DFT results

- InGaZnO4 (amorphous, low density, 5.24 g/cm³), O atom (bonded to 1 In, 1 Ga and 1 Zn; 2.84 Å from the defect) at an O vacancy holding one H (charge +1; as H on metal; the missing O was bonded to 1 In, 1 Ga and 1 Zn; nearest metals Zn at 1.9 Å, In at 2.2 Å, Zn at 2.7 Å, Ga at 2.9 Å and In at 3.2 Å): r2SCAN (remark: such values missed their lab check; a learned potential made the glass) ¹⁷O quadrupolar coupling constant C_Q 5.40 MHz, quadrupolar asymmetry parameter η_Q 0.41